DFT results

## Al2TiO5 [Amm2, orthorhombic]
r2SCAN+rVV10 results
net moment: 0.00 μB per atom

## HfZrI4 [P2_1/m, monoclinic]
HSE results
calculated least direct gap: 0.78 eV

## AuIn2SnP3 [P3m1, trigonal]
HSE results
calculated least direct gap: 0.84 eV

## Sr5Fe6O18 [R3m]
r²SCAN results
energy of formation: -2.07 eV per atom

## Be2(BO3)F [R-3c, rhombohedral]
r²SCAN results
net moment: 0.00 μB per atom

## GdTa4C5 [I4/m, tetragonal]
r²SCAN results
net moment: 0.00 μB per atom

## KMgNiF7 [P-1, triclinic]
r²SCAN results
volume: 12.5 Å³ per atom

## LuTi2Ga4 [I4/mmm, tetragonal]
r²SCAN results
volume: 17.2 Å³ per atom

## (H2O2)(Cl2)2 [P2_1/c, monoclinic]
r2SCAN+D3 results
volume: 18.6 Å³ per atom

## Ca2Zn2HfN4 [R-3m]
HSE results
calculated band gap: 1.66 eV

## Si4B2O9F4 [P1]
GGA-PBE results
volume: 27.7 Å³ per atom

## K2RuTaO6 [Fm-3m]
r²SCAN results
energy of formation: -2.16 eV per atom